Computed values

Ca$_5$ZnIn$_4$ intermetallic [P4/mmm] by BEEF-vdW (remark: doubtful: it includes the strain energy of another functional's geometry) => E$_f$ -0.41 eV per atom
Pd$_3$Au$_3$Cu$_2$ intermetallic [Immm], (100) surface, 7.8 Å slab by rev-vdW-DF2 => work function Φ 5.37 eV
titanium tungsten nitride TiWN$_2$ [P3m1], (11-20) surface, 4.6 Å slab by HSEsol (remark: doubtful: it includes the strain energy of another functional's geometry) => surface energy σ 1.46 J/m²
monoclinic C1 N5 Nb5 W1 [Cm, #8], neutral nitrogen vacancy (VN) (site 5 of 5), 36 atoms/cell by r2SCAN meta-GGA => avg. 1NN radial relaxation around the defect (+ outward, − inward) 0.001 Å, maximum atomic displacement in the host lattice 0.031 Å
B2 ruthenium monoaluminide by vdW-DF3-opt1 => density of states N(E) averaged over approximately E$_F$ ± 0.4 eV 0.767 states/eV per atom
mercury manganese fluoride HgMnF$_6$ [R-3], neutral vacancy on the manganese sublattice, supercell size: 32 atoms, reference: pure elements by r2SCAN+rVV10 (remark: doubtful) => E$_{form}$ 15.38 eV
Nb$_2$Ni$_3$Si Laves phase, neutral vacancy on the silicon sublattice, supercell size: 36 atoms, reference: pure elements by r2SCAN+rVV10 (remark: doubtful: it includes the strain energy of another functional's geometry) => E$_{form}$ 4.14 eV
AuGa$_2$ intermetallic, film, in (111) orientation,, ~10 Å thick by DFT-LDA (remark: doubtful) => work function Φ 4.49 eV
Ta4Co7Ag [R-3m] by DFT (PBEsol) => density of states N(E) averaged over approximately E$_F$ ± 0.4 eV 1.357 states/eV per atom, spin polarization around the Fermi energy -4.41 %, maximum atom-resolved spin moment 0.237 Bohr magnetons
Cr3Si-type triniobium aluminide by HSE06 hybrid DFT => density of states N(E) averaged over approximately E$_F$ ± 0.4 eV 0.994 states/eV per atom
Fe$_2$PtNi$_2$ intermetallic [P4mm] by DFT-LDA => density of states N(E) averaged over approximately E$_F$ ± 0.4 eV 1.049 states/eV per atom, spin polarization around the Fermi energy -35.88 %, maximum atom-resolved spin moment 2.634 Bohr magnetons
HfZr$_2$Ga$_2$ intermetallic [P4/mbm] by SCAN => calculated energy gap 0.00 eV